Calculated properties

α-quartz silicon(IV) oxide, Ge–H defect pair (Ge_Si–Hᵢ), charge 0, spin 1/2, about C1 symmetry, nucleus: O with 1 Si at 1.62 Å and 1 Ge at 1.76 Å, 1.76 Å from the atom with the most spin by PBEsol on HSE06 geometries (remark: this charge is never the stable one) -> isotropic ¹⁷O hyperfine coupling a -50.4 MHz, axial ¹⁷O hyperfine coupling b (A∥ = a + 2b) -21.4 MHz, quadrupole coupling eQVzz/h of ¹⁷O -5.33 MHz, net spin on the atom (in its Voronoi cell) 0.127 electrons
m-hafnium dioxide, C–H defect pair (C_O–Hᵢ), charge 0, spin 1/2, on the O site with 3 Hf at a mean 2.08 Å, about C1 symmetry, nucleus: O with 4 Hf at 2.15 to 2.26 Å, 2.86 Å from the atom with the most spin by r²SCAN on HSE06 geometries (remark: this charge is never the stable one; in a test radical the isotropic part was over 25% off the all-electron value) -> isotropic ¹⁷O hyperfine coupling a -15.8 MHz, axial ¹⁷O hyperfine coupling b (A∥ = a + 2b) -4.98 MHz
corundum (aluminium oxide), O self-interstitial (Oᵢ), charge +1, spin 1/2, about C1 symmetry, nucleus: O with 4 Al at 1.85 to 2.06 Å, 2.2 Å from the atom with the most spin by DD-PBE0 on HSE06 geometries -> isotropic ¹⁷O hyperfine coupling a -30.8 MHz, axial ¹⁷O hyperfine coupling b (A∥ = a + 2b) -22.4 MHz, quadrupole coupling eQVzz/h of ¹⁷O 1.47 MHz, net spin on the atom (in its Voronoi cell) 0.125 electrons
sinoite (disilicon dinitride oxide), Al-for-Si substitution (Al_Si), charge 0, spin 1/2, about C1 symmetry, nucleus: O with 2 Si at 1.61 to 1.64 Å, 2.64 Å from the atom with the most spin by DD-PBE0 on HSE06 geometries -> isotropic ¹⁷O hyperfine coupling a -13.0 MHz, axial ¹⁷O hyperfine coupling b (A∥ = a + 2b) -4.44 MHz, quadrupole coupling eQVzz/h of ¹⁷O -5.26 MHz, net spin on the atom (in its Voronoi cell) 0.023 electrons
wurtzite ZnO (space group P63mc), Si on Zn's site next to a vacancy of Zn, charge +2, spin 1, about Cs symmetry, nucleus: O with 4 Zn at 1.95 to 1.98 Å, 3.03 Å from the atom with the most spin, mean of 2 alike by r²SCAN on HSE06 geometries (remark: in a test radical the isotropic part was over 25% off the all-electron value) -> isotropic ¹⁷O hyperfine coupling a -2.27 MHz, axial ¹⁷O hyperfine coupling b (A∥ = a + 2b) -3.62 MHz